DFT results

## MgZn₃O₄ (space group Pm, No. 6), Al_Zn (site 2 of 3), x_Al = 16.7%
PBEsol results
unit-cell edge length a: 5.204 angstrom
b lattice parameter: 3.251 angstrom
unit-cell edge length c: 5.609 angstrom
mean dopant-site bond length (CN = 4): 1.811 angstrom
relative change in volume per atom: 0.024 %

## beta-MgPd3 (space group Pm-3m), Ce substituting for Mg, 25% Ce
r²SCAN results
unit-cell edge length a: 3.981 angstrom
mean dopant-site bond length (CN = 12): 2.850 angstrom
relative change in volume per atom: 3.817 %

## bismuth-V
PBEsol results
unit-cell edge length a: 3.915 angstrom
ρ: 11.56 g/cm3
mean nearest-neighbor separation: 3.391 angstrom
avg. distance from Bi to its 8 NNs: 3.391 angstrom
expt.: Bi (R-3m): density 9.747 g/cm³ (at STP)

## In₃GaTe₄ (space group I422, No. 97)
PBEsol results
unit-cell edge length a: 8.171 angstrom
unit-cell edge length c: 7.045 angstrom
ρ: 6.527 g/cm3
mean nearest-neighbor separation: 2.987 angstrom
avg. distance from In to its 4 NNs: 3.038 angstrom

## Mg6Cu16Si7-type Mn₆Ni₁₆Ge₇, Si_Ge (site 1 of 2), site fraction 1/7
PBEsol results
unit-cell edge length a: 11.14 angstrom
mean dopant-site bond length (CN = 8): 2.247 angstrom
relative change in volume per atom: -0.957 %

## Hf₂CSi (space group Pmn2₁, No. 31)
PBEsol results
unit-cell edge length a: 3.197 angstrom
b lattice parameter: 7.077 angstrom
unit-cell edge length c: 5.454 angstrom
ρ: 10.69 g/cm3
mean nearest-neighbor separation: 2.348 angstrom
shortest interatomic contact: 2.209 angstrom

## LaTa₃O₉ (space group C2/m, No. 12), Cl_O (site 2 of 7), site fraction 1/18
PBEsol results
unit-cell edge length a: 16.63 angstrom
b lattice parameter: 5.537 angstrom
unit-cell edge length c: 9.868 angstrom
mean dopant-site bond length (CN = 2): 2.426 angstrom
relative change in volume per atom: 3.252 %

## InAlS₃ (space group R3̄, No. 148), Zn_Al, site fraction 1/6
PBE results
unit-cell edge length a: 6.353 angstrom
unit-cell edge length c: 17.36 angstrom
mean dopant-site bond length (CN = 6): 2.512 angstrom
relative change in volume per atom: 0.668 %

## SnSb₂Te₄ (space group R3̄m, No. 166), P_Te (3-fold site), x_P = 6.25%
rev-vdW-DF2 results
unit-cell edge length a: 4.314 angstrom
unit-cell edge length c: 41.36 angstrom
mean dopant-site bond length (CN = 3): 2.683 angstrom
relative change in volume per atom: -2.725 %

## In₅AlP₂As₄ (space group Pm, No. 6), Te_As (site 2 of 4), site fraction 1/8
r²SCAN results
unit-cell edge length a: 7.415 angstrom
b lattice parameter: 4.248 angstrom
unit-cell edge length c: 10.43 angstrom
mean dopant-site bond length (CN = 4): 2.861 angstrom
relative change in volume per atom: 3.248 %

## BaPbTi₂O₆ (space group P4mm, No. 99)
PBE results
unit-cell edge length a: 3.887 angstrom
unit-cell edge length c: 4.726 angstrom
ρ: 6.236 g/cm3
mean nearest-neighbor separation: 2.024 angstrom
avg. distance from Pb to its 4 NNs: 2.466 angstrom
avg. distance from Ba to its 4 NNs: 2.768 angstrom

## Pb₆S₃SeTe₂ (space group P2/m, No. 10), Ag_Pb (next to 4 S and 2 Te), site fraction 1/12
PBE results
unit-cell edge length a: 7.519 angstrom
b lattice parameter: 4.433 angstrom
unit-cell edge length c: 10.78 angstrom
mean dopant-site bond length (CN = 6): 3.113 angstrom
relative change in volume per atom: -1.414 %